## CuIrS₂ (space group R-3m, #166)
r2SCAN meta-GGA results
conduction-band effective mass: 0.38 m0

## Y₅Bi (space group Cmmm, #65)
r2SCAN meta-GGA results
cell volume per atom: 31 Å³ per atom